formula	theory	remark	result
Ge48Se32S20 glass (at.%)	r2SCAN+rVV10	a learned potential made the glass; this method failed its lab check; its conductivities tend to be low	Allen–Feldman κ at 600 K 0.212 W/(m K)
Ga2O3–GeO2–WO3 glass (34.2 mol% Ga2O3, 38.9 mol% GeO2, 26.8 mol% WO3)	r2SCAN+rVV10	a learned potential made the glass; the cells have voids	vibrational specific heat (harmonic, T = 500 K) 0.510 J/g·K; vibrational specific heat (harmonic, T = 600 K) 0.531 J/g·K
glassy Fe56Co20Ta8B16 (at.%)	r2SCAN meta-GGA	a learned potential made the glass	vibrational specific heat (harmonic, T = 500 K) 0.400 J/g·K; vibrational specific heat (harmonic, T = 600 K) 0.406 J/g·K
amorphous Si oxynitride with 59% N	r2SCAN+rVV10	a learned potential made the glass	vibrational specific heat (harmonic, T = 500 K) 0.961 J/g·K; vibrational specific heat (harmonic, T = 600 K) 1.03 J/g·K